Simulation summary

RbIn2TaCl8 [P2/m]
functional: r2SCAN+rVV10
energy separation ΔE to the next valence band: 0.71 eV

BaLa4O8Sr [Pmc21]
functional: r²SCAN
energy separation ΔE to the next valence band: 0.00 eV